The (110) surface of Cd4OS3 (Pmn21) (ending in S over Cd and S, from the bulk band edges) was studied in DFT-HSE06, where its EA equals 5.1 eV.

A (10-11)-oriented surface of PdBaTe (P63/mmc) (top layer a half layer of Ba, then Pd, from the bulk band edges) was studied in DFT-HSE06, where its EA equals 1.8 eV.

Within DFT-HSE06, a (1 1 0)-oriented surface of MoLaO4 (C2/c) (top layer La, then O, from the bulk band edges) is found to have an EA of 1.6 eV.

Within DFT-r2SCAN, a (1 0 0)-oriented surface of MgBi2S4 (C2/m) (top layer Bi, then S, from the bulk band edges) is found to have an EA of 2.4 eV.

A (1 0 1)-oriented surface of stannite-type CoCu2SiS4 (top layer a half layer of Co, then S, from the bulk band edges) was studied in DFT-HSE06, where its EA equals 4.5 eV.

A (0 1 0)-oriented surface of CrMnY2O6 (P21/c) (top layer 2 O, then Y, pattern: 1 of 2 that end so, from the bulk band edges) was studied in r2SCAN+U, where its EA equals 4.0 eV.

A (02-21)-oriented surface of RhEuSr3O6 (R-3c) (top layer O (out of SrEuO2), then O, Sr2Rh, O, O and SrEuO2, from the bulk band edges) was studied in DFT-HSE06, where its EA equals 3.0 eV.

Within DFT-HSE06, a (1 1 2)-oriented surface of Ho3PON4 (I4/mcm) (top layer a half layer of P2O2, then N, from the bulk band edges) (remark: 4f levels left out) is found to have an EA of 2.1 eV.